First-principles data

[r2SCAN meta-GGA] tetragonal Al2MgTe4 (space group I-4, No. 82): energy of formation = -0.72 eV/atom
[r2SCAN meta-GGA] tetragonal W5Pb2O15 (space group P4/mbm, No. 127): energy of formation = -2.12 eV/atom
[r2SCAN+U] tetragonal CrSr3O5 (space group I4cm, No. 108): energy of formation = -2.83 eV/atom
[r2SCAN meta-GGA] LuTiBi (space group I4/mmm): energy of formation = -0.51 eV/atom
[r2SCAN meta-GGA] tetragonal SnMgTh (space group I4/mmm, No. 139): energy of formation = -0.53 eV/atom
[r2SCAN meta-GGA] cubic TlF (space group Fm-3m, No. 225): energy of formation = -1.82 eV/atom; vs expt.: formation enthalpy = -326 kJ/mol (NaCl type)
[r2SCAN meta-GGA] rhombohedral PbInRh3S2 (space group R-3m, No. 166): energy of formation = -0.55 eV/atom
[r2SCAN+rVV10] trigonal TcIrCl6 (space group P-31m, No. 162): energy of formation = -0.81 eV/atom
[r2SCAN meta-GGA] hexagonal Sr2SBr2 (space group P6_3mc, No. 186): energy of formation = -2.40 eV/atom
[r2SCAN meta-GGA] orthorhombic Sn2NiLa6 (space group Immm, No. 71): energy of formation = -0.48 eV/atom
[HSE06+D3] hexagonal YI3 (space group P6_3/mmc, No. 194): energy of formation = -1.49 eV/atom; vs expt.: YI3 (R-3): formation enthalpy = -147.4 kcal/mol (298 K)
[r2SCAN meta-GGA] orthorhombic Cu2Zr7Te2 (space group Imm2, No. 44): energy of formation = -0.44 eV/atom